First-principles data

- Cs2AgInCl6 double perovskite in Fm-3m, on the r2SCAN+rVV10 structure: B3LYP theoretical least direct gap 2.59 eV
- 2H-MoSe2: BLYP (remark: it relaxed far from the starting structure) theoretical least direct gap 1.23 eV; vs experiment: smallest direct gap 1.69 eV (2H, single crystal, 77 K, A exciton series limit, E perpendicular to c, exciton absorption series)